According to r2SCAN with HSE06 band edges, the Ta5Si3/Si (001) contact, with segregated Bi (remark: this method failed its lab check) has an n-type SBH of 0.46 eV and a p-type SBH of 0.66 eV.